BeCuAlSe3 in Cm by PBEsol => shear modulus (Hill average) 34.57 GPa, Young's modulus (Hill average) 89.81 GPa, Poisson's ratio (Hill average) 0.299, longitudinal speed of sound in a polycrystal 5.064 km/s, transverse speed of sound in a polycrystal 2.712 km/s
KCe2FeO6 in R-3 by r2SCAN => shear modulus (Hill average) 35.29 GPa, Young's modulus (Hill average) 90.29 GPa, elastic constant C11 174.3 GPa, elastic constant C12 85.18 GPa, elastic constant C13 7.64 GPa, elastic constant C33 109.1 GPa
Nb$_{3}$VSe$_{10}$ in No. 1 by PET-OMat-S (machine-learned potential) => shear modulus (Hill average) 24.06 GPa, Young's modulus (Hill average) 61.66 GPa, highest zone-centre vibration of the computed cell 263.4 cm⁻¹, energy of mixing from Nb2Se5 and V2Se5 in the C2/c structure 14.04 meV/atom, Poisson's ratio (Hill average) 0.281, longitudinal speed of sound in a polycrystal 3.758 km/s
PdIn$_{2}$ in No. 225 by PET-OMAD-S (machine-learned potential) => shear modulus (Hill average) 20.22 GPa, Young's modulus (Hill average) 56.03 GPa, elastic constant C11 108.3 GPa, elastic constant C12 68.46 GPa, elastic constant C44 20.42 GPa, Poisson's ratio (Hill average) 0.386
vacancy-ordered double perovskite cesium hexachlorogermanate by PBEsol => shear modulus (Hill average) 6.27 GPa, Young's modulus (Hill average) 15.94 GPa, elastic constant C11 18.02 GPa, elastic constant C12 8.48 GPa, elastic constant C44 7.52 GPa
ordered Sr$_{0.5}$Ca$_{1.5}$Zn in No. 99 by PET-MAD-S 1.6 (machine-learned potential) => shear modulus (Hill average) 17.05 GPa, Young's modulus (Hill average) 41.14 GPa, elastic constant C11 47.95 GPa, elastic constant C12 8.90 GPa, elastic constant C13 14.07 GPa, elastic constant C33 40.12 GPa
Sc$_{3}$Al$_{2}$AgSe$_{8}$ in No. 160 by PBEsol => shear modulus (Hill average) 21.02 GPa, Young's modulus (Hill average) 57.15 GPa, highest zone-centre vibration of the computed cell 332.6 cm⁻¹, energy of mixing from Sc5AgSe8 and Al5AgSe8 in the F-43m structure -0.139 meV/atom, Poisson's ratio (Hill average) 0.360, longitudinal speed of sound in a polycrystal 4.501 km/s
Sc$_{2}$GaZr$_{3}$N$_{6}$ in No. 12 by MACE-MPA-0 (machine-learned potential) => shear modulus (Hill average) 131.1 GPa, Young's modulus (Hill average) 327.0 GPa, highest zone-centre vibration of the computed cell 504.5 cm⁻¹, energy of mixing from ScZrN2 and GaZrN2 in the P4/mmm structure 15.66 meV/atom, Poisson's ratio (Hill average) 0.247, longitudinal speed of sound in a polycrystal 7.956 km/s